Ga7AlAs8 (P3m1, trigonal), point defect Sn_Ga (site 2 of 7), 1 in every 21 substituted
functional: DFT-r2SCAN
computed max. energy gap near E_F: 0.859 eV
computed E_LUMO − E_HOMO: 0.000 eV

NpB12 (Fm-3m), (001) surface, 3.7 Å film
functional: DFT-PBEsol
remark: doubtful
net magnetic moment μ: 0.29 μB/atom

Ba2UCoO6 (Fm-3m), S substituting for O, 1 in 24
functional: DFT-r2SCAN
remark: doubtful
average DOS within approximately ±0.4 eV of the Fermi level: 0.158 states/eV per atom
spin polarization ratio near the Fermi energy: -19.58 %

Cd3HgSe4 (Pm, monoclinic), in-plane biaxial strain of -1.2%, (100) orientation ({0001} in the parent hexagonal cell)
functional: DFT-PBEsol
lattice parameter a: 7.141 Å
unit-cell parameter b: 4.260 Å
c-axis lattice parameter: 7.368 Å

LiBa4Bi3O12 (Im-3m)
functional: DFT-r2SCAN
electron effective mass m*: 0.31 m₀

NbSn3S7Se (P3m1, trigonal), point defect Te_Se, 1 in every 4 substituted
functional: r²SCAN+D3(BJ)
lattice parameter a: 3.613 Å
c-axis lattice parameter: 24.17 Å
average bond length at the dopant site (3 nearest neighbors): 2.835 Å
volumetric strain based on volume per atom: 0.943 %

SrCaMgAsSb (Cmc21, orthorhombic)
functional: DFT-PBEsol
electron effective mass m*: 0.28 m₀

In5AlAs6 (P31m, trigonal), neutral point defect V_As (site 3 of 3), supercell size: 36 atoms
functional: DFT (LDA)
remark: doubtful
total spin magnetic moment of the cell: 0.001 μ_B
maximum atom-resolved spin moment: 0.000 μ_B

ScBiSe (P4/nmm, tetragonal)
functional: PET-OMAD-S (machine-learned potential)
average volume per atom: 24.5 A^3/atom

(001)-oriented Ti2NbSi6 surface (C222, orthorhombic), slab thickness = 6.6 Å
functional: r²SCAN+D3(BJ)
E_vac − E_F: 3.82 eV

Mg2La3Ga9 (C2/m), neutral La-on-Ga antisite (12-fold site), 28-atom cell
functional: optPBE-vdW
average DOS within approximately ±0.4 eV of the Fermi level: 0.469 states/eV per atom

MgCo2B2 (I4/mmm, tetragonal), point defect Li_Mg, 1 in every 5 substituted
functional: DFT (LDA)
average DOS within approximately ±0.4 eV of the Fermi level: 0.435 states/eV per atom